## Ta3Ti (Fm-3m), (110) surface, 4.7 Å film
optB88-vdW results
density of states within about 0.2 eV of the Fermi level: 1.284 states/eV per atom